Simulation summary

CaPd6Cu6 (space group C2/m), neutral V(Pd) (site 2 of 3), vs. pure elements, 26 atoms/cell; PBEsol; E_form: 1.50 eV
Pt9In2Bi (space group P4/mmm), neutral Pt(In), periodic cell with 24 atoms; r2SCAN; average nearest-neighbor outward relaxation at the defect site: -0.015 Å; maximum displacement of a host atom from its unrelaxed position: 0.141 Å
(001) Ca4Mg surface (space group P-421c), 11.5-Å-thick slab; PBEsol (remark: doubtful: the k-mesh, or the interpolation on it, may be too coarse); work function Φ: 2.82 eV
Hf6MnAs2 (space group P-62m); HSE06; net magnetic moment μ: 0.31 Bohr magnetons per atom
Pd3Se2 (space group R32); HISS; near-Fermi-level density of states (DOS, window half-width ≈ 0.4 eV): 0.290 states/eV per atom
Fe2P-type Pt2Ge (space group P-62m); WC (remark: doubtful: it includes the strain energy of another functional's geometry); formation enthalpy: -0.36 eV per atom
AgInSe2 (space group R-3m), Mn(Ag), x_Mn = 25%; PBEsol (remark: doubtful: the moment doesn't fit the electron count, so bands are partly filled on this k-mesh); near-Fermi-level density of states (DOS, window half-width ≈ 0.4 eV): 0.297 states/eV per atom; DOS spin polarization near EF: -0.83 %; total spin moment per cell: 4.608 μ_B; maximum atom-resolved spin moment: 4.194 μ_B
KEuPdO3 (space group C2/m), Hf(Eu), 1/6 substitution; HSE06; energy of substitution: -1.12 eV
MgRuIrSn (space group F-43m), (110) surface, 8.9 Å film; SG4; near-Fermi-level density of states (DOS, window half-width ≈ 0.2 eV): 0.765 states/eV per atom
NiCu2Al (space group P4/mmm), Hg(Al), 1/8 substitution; HISS; near-Fermi-level density of states (DOS, window half-width ≈ 0.4 eV): 0.294 states/eV per atom
(110) TiIrZnGa surface (space group F-43m), 12.9-Å-thick slab; MS-PBEl (remark: doubtful: it includes the strain energy of another functional's geometry); surface energy σ: 1.65 J/m2
TaAsTe (space group Immm); MACE-MPA-0 (machine-learned potential); volume per atom: 20.8 Å^3/atom
MgZn6Te7 (space group R3m); AM05; theoretical widest DOS gap near the Fermi level EF: 1.328 eV; theoretical occupied-unoccupied gap: 1.328 eV
WPt3 (space group Pmmn); EAM (force field); volume per atom: 16.0 Å^3/atom
SrAu4ZnIn, (100) slab, ~7 Å thick, outermost Au replaced by Ag; GAM; work function Φ: 3.86 eV
(100) WRuNi2 surface (space group I-4m2), 7.4-Å-thick slab; LDA (remark: doubtful: it includes the strain energy of another functional's geometry); surface energy σ: 3.60 J/m2
BaSrRhGe (space group R3m); HSE06 (remark: doubtful: it includes the strain energy of another functional's geometry); formation enthalpy: -0.57 eV per atom
V6TeSe (space group Pm-3); SCAN (remark: doubtful: it includes the strain energy of another functional's geometry); formation enthalpy: -0.23 eV per atom
CaZnTeO5 (space group C2/c), neutral Zn vacancy, 32-atom cell, from the pure elements; r2SCAN+D3(BJ); E_form: 6.75 eV
(101) Nb2Pd surface (space group I4/mcm), 4.0-Å-thick slab; PBEsol; near-Fermi-level density of states (DOS, window half-width ≈ 0.2 eV): 0.933 states/eV per atom
AgCuAl2Se4 (space group Amm2); PBEsol; hole effective mass (harmonic mean over directions): 0.275 m0; VRH shear modulus G: 20.90 GPa; Young's modulus (Voigt–Reuss–Hill average): 56.82 GPa; Hill-averaged Poisson ratio: 0.359; polycrystalline P-wave velocity: 4.374 km/s; polycrystalline shear wave velocity: 2.052 km/s
(100) Cd2HgTe3 surface (space group Pmn21), 9.2-Å-thick slab; r2SCAN; theoretical direct gap Eg,dir: 1.461 eV
beta-Hg (space group I4/mmm), neutral He(i), periodic cell with 32 atoms; MVS; near-Fermi-level density of states (DOS, window half-width ≈ 0.4 eV): 0.308 states/eV per atom
HgNO3I (space group Pnma), isolated sheet, 1 ML; r2SCAN+D3(BJ) (remark: doubtful); hole effective mass (harmonic mean over directions): 2.298 m0